Task: estimate the r2SCAN result for CrBO3 [R-3c].
Answer: ΔEf -2.52 eV/atom

Task: estimate the r2SCAN result for Ca2TiSnO6 [P21/c].
Answer: ΔEf -2.96 eV/atom